Calculated properties

| formula | space group | case | functional | remark | result |
|---|---|---|---|---|---|
| CdZnIn4O8 | F-43m | neutral O vacancy (next to 1 Cd and 3 In), supercell size: 28 atoms, reference: pure elements | MACE-MPA-0+D3(BJ) (machine-learned potential) | - | formation energy 4.36 eV |
| Ga2BSbAs2 | P3m1 | (11-20) surface plane, 5.8 Å thick film | HSEsol | - | calculated smallest direct gap 0.751 eV |
| La3LuO6 | Cm | (010) surface plane, 3.8 Å thick film | r2SCAN+D3(BJ) | - | ionization energy 4.33 eV |
| SnGe2SeTe2 | P3m1 | neutral Sn vacancy, supercell size: 24 atoms, reference: pure elements | GGA-PBEsol | - | formation energy 0.89 eV |
| rock-salt RbH | - | (001) surface plane, 11.9 Å thick film | HSE06@PBE | - | electron affinity 0.67 eV |
| InAlN2 | P3m1 | Si substituting for N (site 2 of 6), 1 in 18 | HSE | - | net spin moment of the cell 1.001 μB; largest spin moment on one atom 0.199 μB |
| CoSbO4 | I-4m2 | (100) surface, 3.9 Å film | GGA-PBE | doubtful | net magnetic moment 0.33 μB/atom |
| TiNbGe2Si2 | C2 | W dopant on a Nb site, dopant: W, 25% | r²SCAN | - | density of states within about 0.4 eV of the Fermi level 0.319 states/eV per atom |
| ZrS2 | - | neutral antisite S on the Zr sublattice in a sheet, supercell of 36 atoms | r²SCAN | doubtful | ionization energy 6.65 eV |
| BaSrNb2O6 | P4/mmm | - | SevenNet-0 (machine-learned potential) | - | shear modulus (Hill average) 70.58 GPa; Young's modulus (Hill average) 186.0 GPa; highest zone-centre vibration of the computed cell 629.4 cm⁻¹; energy of mixing from SrNbO3 and BaNbO3 in the P4/mbm structure 2.327 meV/atom; Poisson's ratio (Hill average) 0.318; longitudinal speed of sound in a polycrystal 6.630 km/s |
| In5PAs2Sb2 | R3m | (11-20) surface plane, 6.7 Å thick film | GGA-PBE | - | mean distance to the nearest neighbour 2.699 Å; distance between the film's outermost nuclei 5.326 Å; shortest distance between two atoms 2.545 Å |
| TaSiC2 | R3m | (11-20) surface plane, 6.4 Å thick film | GGA-PBEsol | - | ionization energy 4.31 eV |
| NiAgCu2 | I-4m2 | (100) surface plane, 7.4 Å thick film | DFT-LDA | doubtful: it includes the strain energy of another functional's geometry | surface energy 1.86 J/m2 |
| AuZnGa | P31m | Cu dopant on an Au site (next to 6 Ga and 3 Zn), substitution level 1/9 | rVV10 | - | density of states within about 0.4 eV of the Fermi level 0.288 states/eV per atom |
| HfTiSi2 | Pmc2_1 | Mn dopant on a Ti site, substitution level 1/8 | r2SCAN+rVV10 | - | density of states within about 0.4 eV of the Fermi level 0.356 states/eV per atom; spin polarisation near the Fermi level 7.70 %; net spin moment of the cell 3.31 μB; largest spin moment on one atom 3.500 μB |
| Sn2CGe | R3m | - | PBE+D3(BJ) | - | density of states within about 0.2 eV of the Fermi level 0.174 states/eV per atom |
| Bi2Sb2SeTe5 | C2/m | sheet, number of layers: 2 | HSE | - | calculated smallest direct gap 0.682 eV |
| Li2CoTiO4 | C2/m | Ni dopant on a Li site, dopant: Ni, 25% | GGA-PBE | - | lattice constant a 9.985 Å; lattice constant b 2.950 Å; lattice constant c 5.069 Å; mean distance from the doped site to its 6 nearest neighbours 2.118 Å; change in volume per atom 0.112 % |
| NaHg2 | - | (10-10) film, around 14 angstroms thick, outermost mercury swapped out for silver | BLYP | doubtful | density of states within about 0.2 eV of the Fermi level 0.372 states/eV per atom |
| HfZrTiSe6 | P312 | sheet, layer count 1 | vdW-DF-cx | doubtful: the gap is so narrow that the bands may be crossed or inverted | calculated band gap 0.09 eV |
| Bi3Se4 | - | Cl dopant on a Se site (6-fold site) in a sheet, substitution level 1/16 | r²SCAN | - | work function 4.67 eV |
| RbLi2H3 | P-3m1 | (11-20) surface plane, 10.0 Å thick film | GGA-PBEsol | doubtful: the cells may differ in a second way, such as a distortion that only some of them made, so their differences needn't come from the stated change | ionization energy 2.83 eV |
| In3P2As | P3m1 | - | B3LYP | - | calculated smallest direct gap 1.132 eV |
| Bi3SbS2Te3Se | Cm | - | rev-vdW-DF2 | - | energy of mixing from Bi3SbS2Te4 and Bi3SbS2Se4 in the Cm structure 7.931 meV/atom |